First-principles data

Compound  Case  Functional  Remark  Result
Si(100)-(2×1), with one H on each dimer atom  etch step H2O2(g) → H2O (near the surface, with no covalent bond to it) + O (on its neighbour Si and the site's own Si), with the surface's Si-Si (the named bond) parted (the first reaction of H2O2 near the Si-Si back bond of (*Si)SiF3; once the site has reacted with 2 HF), 1.18 nm² cell  transition-state theory on HSE06-D3(BJ)//r2SCAN+rVV10  r2SCAN+rVV10 missed its lab check on barriers; another bond may react more easily  log10 of the rate of crossing the barrier in s⁻¹ (from the gas at 1 Torr, per free site, 25 °C) -9.5; log10 of the rate of crossing the barrier in s⁻¹ (from the gas at 1 Torr, per free site, 250 °C) -4.8; log10 of the rate of crossing the barrier in s⁻¹ (from the gas at 1 Torr, per free site, 600 °C) -2.0; log10 of the rate constant of crossing the barrier in s⁻¹ (from the adsorbed state, 25 °C) -3.5; log10 of the rate constant of crossing the barrier in s⁻¹ (from the adsorbed state, 250 °C) 3.0; log10 of the rate constant of crossing the barrier in s⁻¹ (from the adsorbed state, 600 °C) 6.4
α-cristobalite SiO2(101) with 4.9 single silanols per nm²  etch step (*O)GeF3 + H2O(g) → *OH + GeF3(OH)(g) (H2O breaking the last Ge-O back bond; once the site has reacted with 2 HF; Ge in place of the reacting Si atom; the site also has a dative bond to *OH), 1.63 nm² cell  transition-state theory on r2SCAN+rVV10  this method missed its lab check on barriers; the products lie above the transition state  log10 of the rate of crossing the barrier in s⁻¹ (from the gas at 1 Torr, per free site, 250 °C) 0.7; log10 of the rate of crossing the barrier in s⁻¹ (from the gas at 1 Torr, per free site, 600 °C) 1.0; log10 of the rate constant of crossing the barrier in s⁻¹ (from the adsorbed state, 25 °C) -3.6; log10 of the rate constant of crossing the barrier in s⁻¹ (from the adsorbed state, 250 °C) 3.6; log10 of the rate constant of crossing the barrier in s⁻¹ (from the adsorbed state, 600 °C) 7.4